Simulation summary

We ran GGA-PBEsol on the lanthanum samarium nitride LaSm3N4 (No. 221) and found that its magnetic moment per atom is 1.88 μB per atom.

We ran r²SCAN on the cadmium lead tin sulfide Cd2Pb3Sn3S8 (No. 25) (+1% axial strain in the [100] direction) and found that its elastic strain energy is 0.449 meV per atom and its stress along the uniaxial loading direction (positive for tension) is 0.639 GPa.

We ran HSEsol on AuTlI4 (C2/m) (at 0.5 GPa) and found that its theoretical band-gap energy is 0.90 eV.

When ordered Ge0.5Si0.5O2 (No. 20) (+1% (010) biaxial strain) is calculated with GGA-PBEsol (remark: without LO-TO splitting), the highest optical phonon frequency at Γ is 1098 cm⁻¹.